Calculated properties

compound	space group	case	functional	substitution energy [eV]
HfGeO<sub>4</sub>	I4<sub>1</sub>/a, #88	In substitutional on Ge, 1 of 4 replaced	PBE	2.74